First-principles data

Formula; Space group; System; measured; Functional; Remark; Result
Ru(CH2CHCHCH2)(PhEt) adsorbed on Ru(0001) precovered with 7.5 H per nm²; -; 1.59 nm² cell, PhEt: ethylbenzene; -; rev-vdW-DF2; -; "q_Bader(ads) -0.29 e; change in work function due to adsorption -1.19 eV; highest harmonic vibrational frequency of the adsorbate 3101 cm⁻¹"
gaseous Al(N(CH3)2)2Br; -; -; -; ωB97X-D3(BJ); -; dipole moment μ 2.36 D
amorphous SiO2 film surface with an areal OH density of 4.1/nm²; -; "reaction O-[C6H15Si]* + Hf(NMe2)4 → O-Hf(NMe2)3* + [C6H15Si]NMe2 (Hf(NMe2)4 = tetrakis(dimethylamido)hafnium) at a full inhibitor layer of butyl(dimethylamino)dimethylsilane (bound by SiMe2(nBu)(NMe2) + H* → SiC6H15* + C2H7N; 2.1 per nm²), less one molecule per cell,, 1.45 nm² supercell, gas pressure 10 Pa"; -; transition-state theory on HSE06-D3(BJ)//r2SCAN+rVV10; "not checked against measurements; an unconfirmed saddle; one patch of a glass that a learned potential made; the slab has a lower form; with estimated vibrations"; "log10 of the site-normalized net reaction rate in s⁻¹ at 150 °C, with competing channels neglected -18.3; log10 of the site-normalized net reaction rate in s⁻¹ at 250 °C, with competing channels neglected -15.8; log10 of the site-normalized net reaction rate in s⁻¹ at 350 °C, with competing channels neglected -14.1"
polar orthorhombic (Pca21) Hf0.5Zr0.5O2 with La on 6.25% of the cation sites and compensating vacancies on 1.56% of the O sites; -; (111) film with ε_xx = ε_yy = -1% in the film plane, one Hf15Zr15La2O63 SQS supercell, all polar units switched together via the tetragonal phase; -; HSE06 on r2SCAN+rVV10 geometries; "not checked against measurements; the tetragonal structure is distorted"; polarization reversal barrier 60.2 meV per formula unit
Cl-adsorbed Al(110) (θ = 2.2 Cl/nm², initially adsorbate-free surface); -; lateral cell area of 0.90 nm²; -; r2SCAN+rVV10; -; "avg. Bader partial charge prior to modification, surface Al binding 1 added Cl -0.07 e; average Bader charge on surface Al atoms with 1 added Cl, after surface modification 0.82 e; avg. Al-Al back bond length, surface before modification, intact bonds, surface Al with 1 added Cl 2.789 angstrom; ⟨d(Al–Al)⟩ of the intact back bonds after modification for surface Al bonded to 1 of the added Cl atoms 2.852 angstrom"
germanium (Ge); -; Ag(Ge) defect, total magnetization (μB): 2 for q = -1, 1 for q = -2; Ge (Fd-3m): defect level below the conduction band = 0.28 eV (for Ag, acceptor, second of three levels); DD-r2SCAN; the spin is unsure; "(−/2−) thermodynamic transition level above the valence band edge 0.52 eV; (−/2−) thermodynamic transition level below the conduction band edge 0.18 eV"
gas-phase reaction Sn(iBu)Cl3 → SnCl3 + iBu; -; -; -; a collision-limit estimate on r2SCAN-D4//PBE0-D3(BJ); not checked against measurements; "log₁₀ of the upper-bound high-pressure-limit rate coefficient in s⁻¹ at 200 °C -7.6; log₁₀ of the upper-bound high-pressure-limit rate coefficient in s⁻¹ at 300 °C -2.7; log₁₀ of the upper-bound high-pressure-limit rate coefficient in s⁻¹ at 400 °C 0.7"
OH-functionalized 4H-SiC(0001) with one group on each top-layer Si atom; -; aniline adsorbed, lateral cell area: 0.98 nm²; -; transition-state theory on HSE06-D3(BJ)//r2SCAN+rVV10; "not checked against measurements; on the hexagonally stacked one of this polytype's two terraces"; "Arrhenius activation energy E_a,des for desorption of the intact molecule, T = 250 °C 0.54 eV; log10[k_des,mol (s⁻¹)] at 150 °C 10.6; log10[k_des,mol (s⁻¹)] at 250 °C 11.9; log10[k_des,mol (s⁻¹)] at 350 °C 12.7"
Cu2O(100) with 5.6 bridging OH per nm² (a model of copper's native oxide); -; "reaction C6H11O* + H2 → C6H12O + H* at a full inhibitor layer of 3-hexyne (bound by hexyne + H* → C6H11*; 2.8 per nm²), 1.43 nm² cell, gas at 10 Pa"; -; transition-state theory on HSE06-D3(BJ)//r2SCAN+rVV10; "r2SCAN+rVV10 missed its lab check on layers' densities and losses; an unconfirmed saddle; with estimated vibrations"; "log10 of the site-normalized net reaction rate in s⁻¹ at 150 °C, with competing channels neglected -8.5; log10 of the site-normalized net reaction rate in s⁻¹ at 250 °C, with competing channels neglected -6.1; log10 of the site-normalized net reaction rate in s⁻¹ at 350 °C, with competing channels neglected -4.5; log10 of the site-normalized net reaction rate in s⁻¹ at 450 °C, with competing channels neglected -3.3"
gas-phase dissociative ionization e⁻ + PMe2(OSiMe3) → PMe(OSiMe3)⁺ + CH3 + 2 e⁻; -; -; -; r2SCAN-D4//ωB97X-D3(BJ); not checked against measurements; thermodynamic threshold (T = 0 K) 9.70 eV
oxidation of the Ge–S bond in the GeS2 cluster model GeH2(OH)-SGeH3 by Br2 in aqueous solution; -; stepwise oxidation mechanism, 3 additional explicit waters, etchant concentration 1 mol/L; -; r2SCAN-D4/SMD//B3LYP-D4; "this method missed its lab check; the change with temperature is unreliable; the vibrations don't confirm a saddle; B3LYP-D4 and ωB97M-V disagree, so the saddle may be misplaced"; log₁₀(k_TST/s⁻¹) per bond (80 °C, [etchant] = 1 M) 6.4
L12 ZrIr3; Pm-3m; averaged over orientations, single crystal with fully diffuse surfaces; -; r2SCAN + SOC + a Boltzmann size-effect model; "not checked against measurements; its bulk resistivity comes from a calculation that missed its lab check"; "thin-film resistivity at 295 K and 5 nm thickness 20.6 uOhm cm; thin-film resistivity at 295 K and 10 nm thickness 16.3 uOhm cm; thin-film resistivity at 295 K and 20 nm thickness 13.9 uOhm cm; thin-film resistivity at 295 K and 50 nm thickness 12.5 uOhm cm"
amorphous Ta2O5 film surface with an areal OH density of 4.7/nm²; -; tetrakis(ethylmethylamido)hafnium adsorbed, lateral cell area: 1.27 nm²; -; transition-state theory on rev-vdW-DF2//r2SCAN+rVV10; "not checked against measurements; crowded by its periodic images; one patch of a glass that a learned potential made; the slab has a lower form"; "Arrhenius activation energy E_a,des for desorption of the intact molecule, T = 250 °C 1.61 eV; log10[k_des,mol (s⁻¹)] at 150 °C 3.1; log10[k_des,mol (s⁻¹)] at 250 °C 6.8; log10[k_des,mol (s⁻¹)] at 350 °C 9.2; log10[k_des,mol (s⁻¹)] at 450 °C 11.0"
polar orthorhombic (Pca21) ZrO2 with Sr on 3.12% of the cation sites and compensating vacancies on 1.56% of the O sites; -; 0% biaxially strained (111) film, disorder represented by a single Zr31SrO63 SQS, concerted polarization flip, polar and spacer layers exchanging roles; -; HSE06 on r2SCAN+rVV10 geometries; -; calculated VBM–CBM gap (at the transition state) 5.3 eV
bare TiN(100); -; "reaction MoF6 → MoF6* (between the inhibitors) at a full inhibitor layer of butanal (bound by butanal → C4H7O* + ½ H2; 5.6 per nm²), less one molecule per cell,, 1.78 nm² cell, gas at 10 Pa"; -; transition-state theory on rev-vdW-DF2//r2SCAN+rVV10; "not checked against measurements; a lower path may exist; from a constrained structure, not a true saddle; the top may be a constrained point on the way into the layer; with estimated vibrations"; "k_B T² d ln k/dT for the reaction from the adsorbed state at 400 °C 1.92 eV; log10 of the rate constant from the adsorbed state in s⁻¹ at 400 °C 0.2; lg(k_rev/s⁻¹), T = 400 °C 1.1; log10 of the reactive sticking coefficient at 400 °C 0.0"
gas-phase reaction Sc(Me-amd)Cp2 → ScCp2 + Me-amd; -; Me-amd: N,N'-dimethylacetamidinate; -; rev-vdW-DF2//PBE0-D3(BJ); not checked against measurements; molar reaction enthalpy at 298 K 424.3 kJ mol⁻¹
the reaction SiI2* → SiI* + I* on Si-terminated C49-TiSi2(021) (axes a < c < b); -; -; -; r2SCAN+rVV10//rev-vdW-DF2; "the same calculation in rev-vdW-DF2 missed its lab check; an adsorbate has partly split; the saddle has no imaginary mode on a rigid slab"; barrier height from the adsorbed reactant to the transition state 0.00 eV
Hf⁺ + SH dissociation channel of gaseous Hf(SH)⁺; -; -; -; ωB97M-V//ωB97X-D3(BJ); "not checked against measurements; spin-contaminated; an atom's spin-orbit lowering may be too small"; dissociation energy at 0 K 3.54 eV
AlN(0001), with NH2 on three in four of the top Al atoms and NH3 on the rest; -; reaction NH2* + BuSH → SBu* + NH3 (BuSH = butanethiol), 1.00 nm² cell, gas at 10 Pa; -; transition-state theory on HSE06-D3(BJ)//r2SCAN+rVV10; "not checked against measurements; the polar slab has an unscreened field"; "Arrhenius activation energy of the gaseous product's desorption step, 250 °C 0.17 eV; lg(k_des/s⁻¹) for gaseous product desorption, T = 250 °C 12.1"
C3≡Si• dangling bond near the SiO2/4H-SiC polar-face interfaces, model 2; -; depth 0.8 Å in the 4H-SiC, SiO2 on Si-face (0001), interface 1; -; HISS; "one site in one model; shallow levels aren't counted"; "favoured charge state with the Fermi energy at the 4H-SiC VBM 1 e; defect charge state with the Fermi level at the conduction band edge of 4H-SiC -1 e"
a-HfO2/a-InGaZnO4 interface with a nearby oxygen vacancy; -; 0.7 Å into the amorphous HfO2 from interface 2, total charge +2, reaction: H in the O vacancy + H on a nearby anion → the vacancy + H2; -; HSE06; "one path at one site in one model; the reactants have a lower arrangement; not checked against measurements"; "activation energy of the forward reaction 0.46 eV; energy change of the reaction (products minus reactants) 0.14 eV"
gas-phase dissociative ionization e⁻ + Ti(OiPr)4 → Ti(OiPr)3⁺ + OiPr + 2 e⁻; -; -; -; ωB97M-V//ωB97X-D3(BJ); not checked against measurements; thermodynamic threshold (T = 0 K) 10.47 eV
gas-phase reaction Sr(dmae)2 → Sr(dmae) + dmae; -; dmae: 2-dimethylaminoethoxo; -; a collision-limit estimate on ωB97M(2)//PBE0-D3(BJ); not checked against measurements; "log₁₀ of the upper-bound high-pressure-limit rate coefficient in s⁻¹ at 200 °C -26.6; log₁₀ of the upper-bound high-pressure-limit rate coefficient in s⁻¹ at 300 °C -18.3; log₁₀ of the upper-bound high-pressure-limit rate coefficient in s⁻¹ at 400 °C -12.5"
Si dangling bond (backed by two N and one O) with As in place of the Si near the interface of SiO2 on Si3N4; -; 0.7 Å deep in a-Si3N4, measured from interface 2; -; TASK; "one site in one model; the same calculation in HSE06 missed its lab check"; "thermodynamic charge-state transition energy (0/-1) measured from the valence band top of amorphous Si3N4 1.90 eV; thermodynamic charge-state transition energy (-1/-2) measured from the valence band top of amorphous Si3N4 3.16 eV"
H-atom loss on electron ionization of gaseous GeHBr2 (products: GeBr2⁺ + H + 2 e⁻); -; -; -; r2SCAN-D4//ωB97X-D3(BJ); not checked against measurements; thermodynamic threshold (T = 0 K) 10.96 eV
rutile SnO2; P42/mnm; Mo on Sn's site, charge +2, no free-carrier scattering, 1e20 defects/cm³, averaged over directions; -; HSE06 (partly with r2SCAN force constants) + T-matrix and Boltzmann transport; "the same calculation in r2SCAN missed its lab check on dopants that give free carriers; the defect's scattering is probably a little low; the change in the bonds probably reaches beyond the atoms calculated"; "relative decrease in lattice thermal conductivity κ_L at room temperature 31 %; additional thermal resistivity at room temperature 9.3 m K/kW"
Mo(PF3)* → Mo* + PF3* on Si-terminated MoSi2(112) in its tetragonal structure; -; -; -; harmonic transition-state theory on r2SCAN+rVV10//rev-vdW-DF2; the same calculation in rev-vdW-DF2 missed its lab check on barriers; "200 °C forward rate constant, log10(k/s⁻¹) -3.1; 300 °C forward rate constant, log10(k/s⁻¹) -0.1; 400 °C forward rate constant, log10(k/s⁻¹) 2.0; log10 of the reverse rate coefficient in s⁻¹ per surface site at 300 °C, for unit coverages of the reacting species 11.7"
gas-phase reaction of RhCl(PF3) with CH4 giving the oxidative-addition product RhH(CH3)Cl(PF3); -; -; -; r2SCAN-D4//ωB97X-D3(BJ); the same calculation in ωB97M-V missed its lab check on activation energies; ΔH‡ (298 K, triplet path, vs. separated reactants) 60.4 kJ mol⁻¹
interstitial H in amorphous In-Ga-Zn oxide (In:Ga:Zn = 5:1:6); -; mean over samples; -; HSE06 (relaxed in HSE06); "a learned potential made the glass; the activation energy is too high, to judge by measurements"; minimax barrier for long-range diffusion starting at the lowest-energy site, charge state +1 1.17 eV
the gas-phase dissociative electron attachment e⁻ + InHCl2 → InCl2⁻ + H; -; -; -; r2SCAN-D4//ωB97X-D3(BJ); not checked against measurements; thermodynamic threshold (T = 0 K) -0.47 eV
Zn/Zr co-doped rocksalt AlN with 8.33% Zn and 8.33% Zr on the cation sites; -; fully relaxed, single Al40Zn4Zr4N48 SQS; -; r2SCAN; not checked against measurements; a lattice parameter 4.132 angstrom
InGaZnO4 in the amorphous phase; -; "O atom (neighbours Ga at 1.84 Å (which has 4 O), Zn at 1.93 Å (4 O), Zn at 2.05 Å (4 O); 2.95 Å from the defect) at an O vacancy (charge 0; the missing O was bonded to 1 Ga and 3 Zn; nearest metals Zn at 1.7 Å, Zn at 1.8 Å, Ga at 1.8 Å, Zn at 2.6 Å and In at 3.4 Å)"; -; r2SCAN with a full core hole; "such values missed their lab check; a learned potential made the glass"; "shift in the O K-edge absorption threshold with respect to the same atom without the defect -0.13 eV; centre-of-gravity shift of the O K-edge absorption spectrum with respect to the same atom in the defect-free cell 0.05 eV"